Calculations on Li3MnO4 (Pmn21) with a test of r2SCAN's magnetic order (no splitting calculated) yield an average altermagnetic spin splitting (HSE06) of 0.000 eV.
With a study of an altermagnet's splitting in HSE06 (with r2SCAN+rVV10's k-mesh correction), we obtain for AgF2 (Cmce) an average altermagnetic spin splitting (HSE06) of 0.055 eV.
With a test of r2SCAN+U's magnetic order (no splitting calculated), we obtain for FeTiSiO5 (C2/c) an average altermagnetic spin splitting (HSE06) of 0.000 eV.
Calculations on K2MoCl6 (I4/mmm) with a test of r2SCAN's magnetic order (no splitting calculated) yield an average altermagnetic spin splitting (HSE06) of 0.000 eV.
Calculations on BaCo2(PO4)2·H2O (C2) with a test of r2SCAN+U's magnetic order (no splitting calculated) yield an average altermagnetic spin splitting (HSE06) of 0.000 eV.
With a test of r2SCAN's magnetic order (no splitting calculated), we obtain for MnFeO2(OH)2 (Fdd2) an average altermagnetic spin splitting (HSE06) of 0.000 eV.
With a test of r2SCAN+rVV10's magnetic order (no splitting calculated), we obtain for CuTiF4 (P21/c) an average altermagnetic spin splitting (HSE06) of 0.000 eV.
With a test of r2SCAN+U's magnetic order (no splitting calculated), we obtain for CoF4 (P21/c) an average altermagnetic spin splitting (HSE06) of 0.000 eV.